Computed values

* Al4BaO8Sr [Imm2]: r2SCAN meta-GGA ⟨V_Bader⟩(Ba) 25.4 Å^3, ⟨V_Bader⟩(Sr) 16.5 Å^3, ⟨V_Bader⟩(Al) 3.5 Å^3, ⟨V_Bader⟩(O) 17.2 Å^3